First-principles data

DFT (LDA) run on NaScTe2 [P6_3/mmc] finished: E_form = -1.19 eV/atom
DFT-PBEsol run on SrGeSeO6 [P312] finished: Hill-averaged shear modulus GH = 58.31 GPa, isotropic Young's modulus in the Voigt–Reuss–Hill (VRH) scheme = 149.7 GPa, stiffness matrix element C11 = 261.6 GPa, stiffness matrix element C12 = 106.2 GPa, stiffness matrix element C13 = 55.54 GPa